{"compound": "MoWSe3Te", "system": "sheet, +1.5% uniaxial strain in its plane, at right angles to a shortest lattice vector", "method": "PBEsol", "remark": "doubtful", "ionization potential [eV]": 5.3}
{"compound": "SnYSbTe4", "system": "sheet, on the lattice of SnBiSbTe4", "method": "revTPSS", "remark": "doubtful", "ionization potential [eV]": 6.0}
{"compound": "HfZrS2Se2", "system": "sheet", "method": "PBE", "ionization potential [eV]": 5.8}
{"compound": "gallium selenide", "system": "sheet", "method": "PBEsol", "ionization potential [eV]": 5.9}
{"compound": "platinum diselenide", "system": "sheet", "method": "PW91", "ionization potential [eV]": 5.8}
{"compound": "bismuth(III) selenide", "system": "sheet", "method": "PBE+D3(BJ)", "ionization potential [eV]": 5.9}
{"compound": "Ga4TeSeS2", "system": "sheet, +4% biaxial strain in its plane", "method": "PBEsol+D3(BJ)", "remark": "doubtful", "ionization potential [eV]": 5.9}
{"compound": "ordered GeSe0.5S0.5", "system": "sheet", "method": "HSEsol", "ionization potential [eV]": 4.6}
{"compound": "GeBi2Te4", "system": "sheet, +2% biaxial strain in its plane", "method": "r2SCAN", "ionization potential [eV]": 5.5}
{"compound": "CdHgBr4", "system": "sheet, +0.8% uniaxial strain in its plane, at right angles to a shortest lattice vector", "method": "PBE+D3(BJ)", "ionization potential [eV]": 7.1}
{"compound": "GeSSe", "system": "sheet", "method": "RPBE", "remark": "doubtful", "ionization potential [eV]": 6.0}
{"compound": "PtSnS4", "system": "sheet, +2.4% biaxial strain in its plane", "method": "PBEsol", "ionization potential [eV]": 6.2}